{"formula": "cubic PtGa(001) surface", "sg": "#198", "case": "film thickness 7.5 Å", "xc": "vdW-DF", "mean density of states in a window of roughly ±0.2 eV centred on EF [states/eV per atom]": 0.309}
{"formula": "CuAu-type LiBi(110) surface", "case": "film thickness 11.8 Å", "xc": "r²SCAN", "mean density of states in a window of roughly ±0.2 eV centred on EF [states/eV per atom]": 0.356}
{"formula": "rutile vanadium dioxide(100) surface", "sg": "#136", "case": "film thickness 6.9 Å", "xc": "PBE", "mean density of states in a window of roughly ±0.2 eV centred on EF [states/eV per atom]": 0.413, "spin polarization near the Fermi level [%]": 95.61, "highest spin magnetic moment among all atomic sites [μB]": 1.485}
{"formula": "tetragonal LaMgSi(110) surface", "sg": "#109", "case": "film thickness 7.7 Å", "xc": "LDA", "mean density of states in a window of roughly ±0.2 eV centred on EF [states/eV per atom]": 0.686}